MoFeSi2, (001) surface slab, approximately 9 Å thick, indexed in the ordered unit cell, with Cr on the outermost Mo sites by DFT (PBE) → magnetic moment 0.6 Bohr magnetons per atom
AlGa2As3 (No. 1), Ge replacing Al (site 1 of 2), 1-in-4 replacement by DFT (PBEsol) → theoretical gap between the highest occupied and lowest unoccupied levels 0.000 eV